- VReSi4 in #12: r²SCAN rigidity modulus 194 GPa, E-modulus 452 GPa
- ordered Cd0.2Zn0.8Te in #156: r2SCAN+rVV10 rigidity modulus 21 GPa, E-modulus 56 GPa
- Ag2ZnSiS4 in I-4: r²SCAN rigidity modulus 19 GPa, E-modulus 53 GPa
- TiSn4O10 in #2: r²SCAN rigidity modulus 102 GPa, E-modulus 264 GPa
- Rb2GeBr4 in #62: r²SCAN rigidity modulus 5 GPa, E-modulus 13 GPa
- Sc4TaC4 in C2/m: r²SCAN rigidity modulus 114 GPa, E-modulus 272 GPa
- Ac3BSe6 in Cmc21: r²SCAN rigidity modulus 18 GPa, E-modulus 48 GPa
- PbGe3O8 in #164: r2SCAN+rVV10 rigidity modulus 99 GPa, E-modulus 251 GPa
- Bi4Sb3Br21 in #146: r2SCAN+rVV10 rigidity modulus 9 GPa, E-modulus 22 GPa
- NaSr4SnSe4 in #81: r²SCAN rigidity modulus 23 GPa, E-modulus 58 GPa
- Ru2Ir2Si3P in #14: r²SCAN rigidity modulus 122 GPa, E-modulus 314 GPa
- Be15In2Ge15N32 in P1: GGA-PBEsol rigidity modulus 133 GPa, E-modulus 324 GPa
- Cs11La13N2Se3S20 in #6: r²SCAN rigidity modulus 22 GPa, E-modulus 56 GPa
- β′-MoO3 in P21/c: r2SCAN+U rigidity modulus 42 GPa, E-modulus 90 GPa
- CsOCN in #46: r²SCAN rigidity modulus 8 GPa, E-modulus 21 GPa
- CuPt3O4 in #65: r²SCAN rigidity modulus 46 GPa, E-modulus 127 GPa
- LiMgGa3SiTe2Se6 in #1: r2SCAN+rVV10 rigidity modulus 19 GPa, E-modulus 48 GPa
- TlCu2SiSe4 in #121: r2SCAN+rVV10 rigidity modulus 14 GPa, E-modulus 37 GPa
- Sm3IrIn5 in #150: r²SCAN rigidity modulus 37 GPa, E-modulus 94 GPa
- Sc15Pd4Al5 in R3m: r²SCAN rigidity modulus 37 GPa, E-modulus 96 GPa
- Sc3Mn4Fe14In4Sn14 in #38: r²SCAN rigidity modulus 62 GPa, E-modulus 154 GPa
- Ag4Cd2Al3 in R3m: GGA-PBEsol rigidity modulus 38 GPa, E-modulus 102 GPa
- LiCa3SiS3 in #217: r²SCAN rigidity modulus 32 GPa, E-modulus 80 GPa
- CuAuAl2O4 in P-6m2: r²SCAN rigidity modulus 82 GPa, E-modulus 216 GPa